Calculated properties

Formula; Space group; Functional; Result
ZnGa₈Al₆; P3̄; r²SCAN; "wavelength of the dip in reflectivity 510 nm; reflectance at the dip 80 %"
CsSc₃F₁₀; Pmma; r2SCAN shifted to the HSE06 gap; "threshold energy for direct absorption of 1 per micrometer 8.76 eV; computed absorption onset relative to the band gap 0.66 eV; threshold energy for direct absorption of 10 per micrometer 9.18 eV; α_direct at λ = 589 nm 0.00 per μm; ideal solar cell efficiency for a 0.5 μm thick absorber with direct absorption only 0.0 %"
TlNbO(P₂O₇); P2₁/c; r²SCAN; "occupation n_6s per Tl atom 1.9; mean energy of the filled thallium 6s states measured from the valence band edge -1.91 eV; occupation n_6p per Tl atom 0.5; mean energy of the filled thallium 6p states measured from the valence band edge -2.80 eV; occupation n_4d per Nb atom 2.6; mean energy of the filled niobium 4d states measured from the valence band edge -4.16 eV"
HfMnPt2; P4/mmm; r²SCAN; "Drude plasma energy ħΩ_p 5.34 eV; Fermi-surface rms average of vF 6.48 ×10⁵ m/s; λ × ρ0 11.6 ×10⁻¹⁶ Ω m²; lowest free-carrier plasma energy 3.46 eV; highest plasma frequency ωp in any direction 6.07 eV; electrical resistivity times electron mean free path (ρ·λ) for transport along the best axis 9.10 ×10⁻¹⁶ Ω m²"
K₂HgZn₂Se₄; C2/m; r²SCAN; Eg (r2SCAN, no SOC) 1.11 eV
RbCeMgBr₆; P3̄1c; r2SCAN+U; computed Eg^dir 2.14 eV
MnNi₁₄Ga; Amm2; r²SCAN; "manganese 3d density of states at the Fermi energy per eV per manganese atom 0.25; nickel 3d density of states at the Fermi energy per eV per nickel atom 1.01; gallium 4s density of states at the Fermi energy per eV per gallium atom 0.089; gallium 4p density of states at the Fermi energy per eV per gallium atom 0.23"
ZrNb₂Al; Cmcm; r²SCAN; "Im ε_inter at ħω = 0.5 eV 99; Im ε_inter at ħω = 0.75 eV 61; Im ε_inter at ħω = 1 eV 36; Im ε_inter at ħω = 1.25 eV 33; Im ε_inter at ħω = 1.5 eV 27; Im ε_inter at ħω = 2 eV 20"